Task: estimate the HISS result for Sr2Sc (R-3m).
Answer: lowest Γ-point phonon frequency excluding acoustic modes (imaginary reported as negative) 43.80 cm^-1

Task: estimate the HSE06 result for Au4 Sn1 Y1 (P6/mmm).
Answer: lowest Γ-point phonon frequency excluding acoustic modes (imaginary reported as negative) 23.77 cm^-1

Q: What does LDA give for Ga1 Pb1 Sc3 (Pm-3m)?
A: The lowest Γ-point phonon frequency excluding acoustic modes (imaginary reported as negative) is 61.00 cm^-1.

Q: What does PBEsol give for Al1 Co1 Ir1 Zr1 (F-43m) (biaxially strained by -1.2% in the (001) plane)?
A: The lowest Γ-point phonon frequency excluding acoustic modes (imaginary reported as negative) is 159.9 cm^-1.

Task: estimate the r2SCAN result for strontium orthostannate (Sr2SnO4) (Cmce).
Answer: lowest Γ-point phonon frequency excluding acoustic modes (imaginary reported as negative) 17.14 cm^-1

Q: What does SevenNet-0 (machine-learned potential) give for Co1 Sc2 (I4/mcm)?
A: The lowest Γ-point phonon frequency excluding acoustic modes (imaginary reported as negative) is -34.53 cm^-1.

Task: estimate the PET-MAD-S 1.6 (machine-learned potential) result for Pt1 Ti4 (R-3m).
Answer: lowest Γ-point phonon frequency excluding acoustic modes (imaginary reported as negative) 116.2 cm^-1

Task: estimate the PBEsol result for Ge4SSeTe2 (R3m) (at 3 GPa).
Answer: lowest Γ-point phonon frequency excluding acoustic modes (imaginary reported as negative) 22.34 cm^-1

Task: estimate the r2SCAN result for Cu2 La1 Mg1 (Fm-3m) (biaxially strained by +2.4% in the (111) plane).
Answer: lowest Γ-point phonon frequency excluding acoustic modes (imaginary reported as negative) 45.14 cm^-1

Q: What does r²SCAN+rVV10 give for 1T-MnSe2 (P-3m1) (+2.25% biaxial strain in the (0001) plane)?
A: The lowest Γ-point phonon frequency excluding acoustic modes (imaginary reported as negative) is 136.4 cm^-1.

Q: What does r2SCAN give for As1 Au1 O5 Zr1 (C2/c)?
A: The lowest Γ-point phonon frequency excluding acoustic modes (imaginary reported as negative) is -137.7 cm^-1, the ε_∞ (isotropic average) is 4.203 and the directionally averaged long-wavelength refractive index is 2.050.

Q: What does HSE06+D3(BJ) give for copper(I) iodide (CuI) (C2/m)?
A: The lowest Γ-point phonon frequency excluding acoustic modes (imaginary reported as negative) is -63.17 cm^-1.

Task: estimate the HSE12s result for P1 Pd1 Zn1 (F-43m).
Answer: lowest Γ-point phonon frequency excluding acoustic modes (imaginary reported as negative) 96.54 cm^-1

Q: What does r2SCAN give for Ga1 Hf1 In1 N4 Zn1 (Pm)?
A: The lowest Γ-point phonon frequency excluding acoustic modes (imaginary reported as negative) is 94.96 cm^-1.

Task: estimate the PET-OMat-S (machine-learned potential) result for Pb3 S2 Se4 Sn3 (C2) (biaxially strained by -1% in the (010) plane).
Answer: lowest Γ-point phonon frequency excluding acoustic modes (imaginary reported as negative) 27.23 cm^-1

Q: What does HSE06 give for BaAu2In2 (I4/mmm)?
A: The lowest Γ-point phonon frequency excluding acoustic modes (imaginary reported as negative) is 49.39 cm^-1.

Q: What does AM05 give for Ga1 Pd3 (Pm-3m)?
A: The lowest Γ-point phonon frequency excluding acoustic modes (imaginary reported as negative) is 129.1 cm^-1.

Task: estimate the PBEsol result for Hf1 Mg2 Zn6 (P6/mmm).
Answer: lowest Γ-point phonon frequency excluding acoustic modes (imaginary reported as negative) 77.34 cm^-1, 300 K lattice-scattering resistivity in the basal plane 26.43 uOhm cm, phonon resistivity ρ_ph parallel to c at room temperature 16.77 uOhm cm, λ 0.711 and electron mean free path at room temperature 5.059 nm

Task: estimate the r2SCAN result for Ga1 In3 P1 Sb3 (R3m).
Answer: lowest Γ-point phonon frequency excluding acoustic modes (imaginary reported as negative) 30.17 cm^-1

Q: What does vdW-DF2 give for chalcopyrite ZnSnAs2 (I-42d) (-2.4% uniaxial strain along [001]) (remark: doubtful: differences from other cells or methods may come from unequal k-meshes, smearings or other settings)?
A: The lowest Γ-point phonon frequency excluding acoustic modes (imaginary reported as negative) is 53.24 cm^-1.

Task: estimate the HSE06 result for K1 La2 Nb1 O6 (C2/m) (biaxially strained by +1% in the (001) plane).
Answer: lowest Γ-point phonon frequency excluding acoustic modes (imaginary reported as negative) 87.06 cm^-1

Task: estimate the PET-OMAD-S (machine-learned potential) result for Hf2 K1 N3 (P-3m1).
Answer: lowest Γ-point phonon frequency excluding acoustic modes (imaginary reported as negative) 67.00 cm^-1

Task: estimate the PET-OMat-S (machine-learned potential) result for NiPtAg2O4 (P2/m) (+1.5% uniaxial strain along [010]).
Answer: lowest Γ-point phonon frequency excluding acoustic modes (imaginary reported as negative) 20.39 cm^-1

Task: estimate the MACE-MPA-0 (machine-learned potential) result for Au3 Dy1 Ga2 (P6/mmm).
Answer: lowest Γ-point phonon frequency excluding acoustic modes (imaginary reported as negative) -53.52 cm^-1

Task: estimate the PBEsol result for Hg1 Mg3 S4 (P-43m) (biaxially strained by +1% in the (110) plane).
Answer: lowest Γ-point phonon frequency excluding acoustic modes (imaginary reported as negative) 54.26 cm^-1, ε_∞ (isotropic average) 5.141 and directionally averaged long-wavelength refractive index 2.267

Q: What does HSE06 give for Au1 Ir2 Mg6 (P-3m1)?
A: The lowest Γ-point phonon frequency excluding acoustic modes (imaginary reported as negative) is 39.04 cm^-1.

Task: estimate the PBEsol result for C11b Cr2Al (biaxially strained by -0.8% in the (110) plane).
Answer: lowest Γ-point phonon frequency excluding acoustic modes (imaginary reported as negative) 224.1 cm^-1

Task: estimate the r²SCAN+D3(BJ) result for Al1 Ga1 Se2 (P-6m2).
Answer: lowest Γ-point phonon frequency excluding acoustic modes (imaginary reported as negative) 19.39 cm^-1

Q: What does HSE06 give for zirconium carbide (ZrC) (P6/mmm) (in the unit cell of ZrO)?
A: The lowest Γ-point phonon frequency excluding acoustic modes (imaginary reported as negative) is 94.23 cm^-1.

Task: estimate the Hartree-Fock result for Fe1 Li1 O6 Sn2 (R3) (remark: not the ground state).
Answer: lowest Γ-point phonon frequency excluding acoustic modes (imaginary reported as negative) 165.1 cm^-1

Task: estimate the rVV10 result for S2 Sn1 Te2 Ti1 (P3m1) (in the unit cell of ZrSnS2Te2).
Answer: lowest Γ-point phonon frequency excluding acoustic modes (imaginary reported as negative) 17.67 cm^-1

Q: What does PBEsol give for F1 Nb1 O3 Rb2 (I4mm) (remark: doubtful: two programs disagree under PBEsol)?
A: The lowest Γ-point phonon frequency excluding acoustic modes (imaginary reported as negative) is -46.03 cm^-1.